Q: What does r2SCAN give for Pr2Fe2O3Se2 (space group No. 139)?
A: The formation energy from the elements is -2.18 eV per atom.